Calculations on Co substituting for Mo at the coincidence interface of tetragonal MoSi2(110) with Si-terminated 3C-SiC(111) (most stable site, one solute atom per 0.71 nm², matched at 4:9 surface cells, rotated by 0.1°, SiC strained by -2% and -2.3%) with r²SCAN (remark: an idealized interface, with no sites tried inside the SiC) yield a shortest Co-Si distance from the solute of 2.41 Å, a shortest Co-Mo distance from the solute of 3.01 Å, a Bader charge of the Co solute of -0.44 e, a Hirshfeld magnetic moment of the Co solute of 0.00 μB and a Voronoi volume of the Co solute of 13.1 Å³.